Simulation summary

Ga2AlAs2Sb (Imm2); GGA-PBE; a: 4.183 Å; unit-cell parameter b: 4.190 Å; lattice parameter c: 17.70 Å; crystal density: 4.690 g/cc; average nearest-neighbor distance ⟨d_NN⟩: 2.538 Å; minimum interatomic distance: 2.510 Å